bond-cleaving attack of HF, accompanied by H3PO4, on the Si–N bond of the Si3N4 cluster model Si(OH)3-NHSi(OH)3 in water, 3 more waters included explicitly, 1 mol dm⁻³ etchant with its components already associated, proceeds associatively by B3LYP-D4/C-PCM (remark: this method missed its lab check; rough, as its top isn't a saddle; ωB97M-V's Si-N barriers are far below those from measured etch rates) → Gibbs energy rise at 25 °C (between the two points that set ωB97M-V's barrier) -1.7 kJ/mol
aqueous-phase hydrolysis of the W-O linkage by H3O⁺ in the WO2(OH)-OWO2OH cluster representing WO3, microsolvated by 6 additional H2O, c(etchant) = 1 mol/L, bond hydrolysis by B3LYP-D4/C-PCM (remark: this method missed its lab check; the metal has fewer neighbors than in many solids, so may react far more easily than its film; the metal may hold too few waters; ωB97M-V's barriers on metals are below measured ones; forms with a further bridge, which can be much lower, were left out) → Gibbs energy rise at 25 °C (between the two points that set ωB97M-V's barrier) 49.7 kJ/mol
aqueous F⁻/NH4⁺ cleavage of the Ge–Ge bond in Ge(GeH3)2(OH)–GeH3, a cluster model for germanium, 3 more waters included explicitly, 1 mol dm⁻³ etchant with its components already associated, proceeds directly with no adduct by B3LYP-D4/C-PCM (remark: this method missed its lab check; ωB97M-V's barriers for Ge and SiGe are far above those from measured etch rates) → Gibbs energy rise at 25 °C (between the two points that set ωB97M-V's barrier) 131.9 kJ/mol
aqueous cleavage of the In-O bond of In(OH)2(H2O)-OSn(OH)3 (a cluster model of an oxide of In, Ga, Zn or Sn, such as IGZO or ITO) by H2O2 (keeping its O-O bond), 3 additional explicit water molecules, 1 M etchant, pathway in which the metal first binds the incoming group by B3LYP-D4/C-PCM (remark: this method missed its lab check; the metal has fewer neighbors than in many solids, so may react far more easily than its film; the metal may hold too few waters; ωB97M-V's barriers on metals are below measured ones; forms with a further bridge, which can be much lower, were left out) → Gibbs energy rise at 25 °C (between the two points that set ωB97M-V's barrier) 59.0 kJ/mol
W-O bond cleavage in WO2(OH)-OWO2OH by (COOH)2(aq), with WO2(OH)-OWO2OH as a model cluster for WO3, 3 additional explicit water molecules, 1 M etchant, pathway in which the metal first binds the incoming group by B3LYP-D4/C-PCM (remark: this method missed its lab check; the metal has fewer neighbors than in many solids, so may react far more easily than its film; the metal may hold too few waters; ωB97M-V's barriers on metals are below measured ones; forms with a further bridge, which can be much lower, were left out) → Gibbs energy rise at 25 °C (between the two points that set ωB97M-V's barrier) 43.3 kJ/mol
H3PO4-induced Ti–O bond scission in Ti(OH)3-OSi(OH)3 (a cluster representing titanium silicate) in water, 3 additional explicit water molecules, 1 M etchant, pathway in which the metal first binds the incoming group by B3LYP-D4/C-PCM (remark: this method missed its lab check; the metal has fewer neighbors than in many solids, so may react far more easily than its film; the metal may hold too few waters; ωB97M-V's barriers on metals are below measured ones; forms with a further bridge, which can be much lower, were left out) → Gibbs energy rise at 25 °C (between the two points that set ωB97M-V's barrier) 55.9 kJ/mol
water attack on cluster-modeled Al2O3 (AlCl2(H2O)-OAl(OH)2(H2O)) with Al-O bond rupture in aqueous solution, microsolvated by 3 additional waters, hydrolysis in pure water by B3LYP-D4/C-PCM (remark: this method missed its lab check; the metal has fewer neighbors than in many solids, so may react far more easily than its film; the metal may hold too few waters; ωB97M-V's barriers on metals are below measured ones; forms with a further bridge, which can be much lower, were left out) → Gibbs energy rise at 25 °C (between the two points that set ωB97M-V's barrier) 55.3 kJ/mol
Si–Si bond scission in SiF3-SiF3 (Si cluster model) by aqueous OH⁻, with 3 extra explicit water molecules and 1 M etchant, via an associative route by B3LYP-D4/C-PCM (remark: this method missed its lab check) → Gibbs energy rise at 25 °C (between the two points that set ωB97M-V's barrier) 33.5 kJ/mol
aqueous cleavage of the Si-O bond of Si(OH)3-OPO(OH)2 (a cluster model of phosphosilicate glass) by HF with HCl, 3 more waters included explicitly, 1 mol dm⁻³ etchant with its components already associated, proceeds associatively by B3LYP-D4/C-PCM (remark: this method missed its lab check) → Gibbs energy rise at 25 °C (between the two points that set ωB97M-V's barrier) 51.1 kJ/mol
oxidation of the Ge–H bond in the Ge cluster model GeH(GeH3)(OH)-H by H2O2 in aqueous solution, reactants plus 3 explicit H2O, etchant conc. 1 M, multistep oxidative route by B3LYP-D4/C-PCM (remark: this method missed its lab check; ωB97M-V's barriers for Ge and SiGe are far above those from measured etch rates) → Gibbs energy rise at 25 °C (between the two points that set ωB97M-V's barrier) 143.1 kJ/mol
aqueous Si-O bond rupture in the Si(NH2)2(OH)-OSiH3 cluster model of Si oxynitride with H2PO4⁻ as the etching species, with 3 extra explicit water molecules and 1 M etchant, via an associative route by B3LYP-D4/C-PCM (remark: this method missed its lab check; probably overstates the barrier, as another protonated group would leave first) → Gibbs energy rise at 25 °C (between the two points that set ωB97M-V's barrier) 59.4 kJ/mol
F⁻ cleavage of the Si-O bond in Si(CF3)(OH)2-OSiH3, a cluster model of a low-k film or silane monolayer, in aqueous solution, with 3 extra explicit water molecules and 1 M etchant, via an associative route by B3LYP-D4/C-PCM (remark: this method missed its lab check) → Gibbs energy rise at 25 °C (between the two points that set ωB97M-V's barrier) 63.8 kJ/mol